Simulation summary

Task: estimate the rSCAN result for tetragonal Ge$_3$LaRh in I4mm.
Answer: electronic DOS in a window of about ±0.2 eV centered on the Fermi energy 0.314 states/eV per atom